DFT results

With PET-OMat-S (machine-learned potential), we obtain for the GaSn(100) surface [I-4m2] (11.1 Å thick) a γ_surf of 0.33 J/m².